crystal & space group & system & method & remark & result \\
\hline
ordered PbZr$_{0.5}$Ti$_{0.5}$O$_3$ & P4mm & Pb-site Bi, 1 in 6 & PBEsol & - & unit cell dimension a 5.650 Å; c-axis length 4.251 Å; average distance from the dopant site to its 4 nearest neighbors 2.336 Å; relative change in volume per atom 0.290 % \\
luzonite-type In$_{0.25}$Ga$_{0.75}$N & - & - & PET-MAD-S 1.6 (machine-learned potential) & - & highest Γ-point phonon frequency of the simulation cell 666.6 cm⁻¹; ΔE$_{mix}$ vs. F-43m GaN and F-43m InN 45.25 meV/atom \\
Mg2Sn2As3 & R3m & (11-20) surface, 4.0 Å film & PBE & - & γ$_{surf}$ 0.34 J/m² \\
(110) half-Heusler ZrCoSb surface & F-43m & 4.3 Å film & r2SCAN & - & ⟨d$_{NN}$⟩ 2.393 Å; vertical distance between the film's topmost and bottommost nuclei 2.515 Å; minimum interatomic distance 2.278 Å \\
(11-20) CuCrS$_2$ surface & R3m & 6.9 Å film & r2SCAN & - & ⟨d$_{NN}$⟩ 2.247 Å; vertical distance between the film's topmost and bottommost nuclei 5.429 Å; minimum interatomic distance 2.183 Å \\
(11-20) ordered In$_{0.5}$Al$_{0.5}$N surface & P3m1 & 5.0 Å film & PBE+D3 & - & electron affinity χ 4.43 eV \\
TiVO$_4$ & Cmmm & neutral O-site vacancy (next to 2 Ti and 1 V), 24-atom cell, from the pure elements & PBE & doubtful: it includes the strain energy of another functional's geometry & formation enthalpy 4.04 eV \\
ordered Ta$_{0.5}$Nb$_{0.5}$N & Imm2 & - & WC & - & density of states within about 0.4 eV of the Fermi energy 0.093 states/eV per atom \\